Calculated properties

With r2SCAN+rVV10, we obtain for Sc3BiSeTe5 (Cm) (-1% biaxial strain in the (100) plane) a lattice parameter along the a axis of 20.67 angstrom, a lattice parameter b of 4.072 angstrom, a c lattice constant of 7.140 angstrom, a ρ of 5.896 g/cm³, a mean distance to the closest neighbouring atom of 2.864 angstrom and a minimum distance from Se to its nearest neighbors of 2.857 angstrom.

With PBEsol, we obtain for intermetallic IrRu (Pm-3m) a magnetic moment of 0.4 Bohr magnetons per atom.